{"formula": "K2NaSiH3S2", "sg": "No. 108", "xc": "HSEsol", "net magnetic moment μ [Bohr magnetons per atom]": 0.00}
{"formula": "NH4Mo3S6·NH3", "sg": "No. 6", "xc": "r²SCAN+rVV10", "formation energy from the elements [eV atom⁻¹]": -0.63}